DFT results

IGZO (#10), V_Zn-Al_Zn associate, Ga and Zn ordered in rows, charge 0, spin 1/2, about C1 symmetry, nucleus: Zn with 4 O at 1.97 to 2.00 Å, 2.0 Å from the atom with the most spin by DD-PBE0 on HSE06 geometries (remark: this charge is never the stable one; the isotropic part lacks core polarization) -> isotropic ⁶⁷Zn hyperfine coupling a -15.2 MHz, axial ⁶⁷Zn hyperfine coupling b (A∥ = a + 2b) -1.07 MHz
zinc(II) oxide, C_O, charge 0, spin 1, about C1 symmetry, nucleus: Zn with 3 O at 1.96 to 2.01 Å and 1 C at 2.01 Å, 2.01 Å from the atom with the most spin by PBEsol on HSE06 geometries (remark: the isotropic part lacks core polarization) -> isotropic ⁶⁷Zn hyperfine coupling a 23.9 MHz, axial ⁶⁷Zn hyperfine coupling b (A∥ = a + 2b) 5.32 MHz
silicon, Zn_Si-As_Si associate, charge +1, spin 1, about C3v symmetry, nucleus: Zn with 3 Si at 2.43 to 2.44 Å and 1 As at 2.44 Å, part of the defect and with the most spin by DD-PBE0 on HSE06 geometries (remark: the ground state is unsure; probably depends on the cell's size; the isotropic part lacks core polarization) -> isotropic ⁶⁷Zn hyperfine coupling a -14.0 MHz, axial ⁶⁷Zn hyperfine coupling b (A∥ = a + 2b) -4.23 MHz